Simulation summary

Formula  System  Theory  Remark  Work function φ [eV]
Hf2NiGeSi  slab model of the (010) surface, about 8 Å thick (on the ordered crystal's own axes)  HSE  doubtful: this k-mesh is coarse for a metal  4.4